Si$_3$GeSn$_2$ (space group Imm2, orthorhombic) was studied in MACE-MPA-0 (machine-learned potential), where its formation energy from the elements equals 0.12 eV/atom.